Computed values

Formula  Symmetry  Case  Method  Result
TiN  -  -  r²SCAN  smallest principal plasma frequency ħω_p 7.85 eV; second-highest principal plasma energy divided by the highest 1; fraction of incident solar radiation absorbed by a flat surface 23 %; light transmittance τv of a layer of thickness 10 nm under daylight illumination 72 %; plasmonic figure of merit −ε′/ε″ at 633 nm 3.90; reflectance at 633 nm 86 %
Zr₆AsS₄  C2/m, monoclinic  wavelength: 633, thickness: 10  r²SCAN  smallest principal plasma frequency ħω_p 1.98 eV; second-highest principal plasma energy divided by the highest 0.71; reflectance at 633 nm 52 %; plasmonic figure of merit −ε′/ε″ at 633 nm 0.06; L* 74; a* (redness/greenness) 1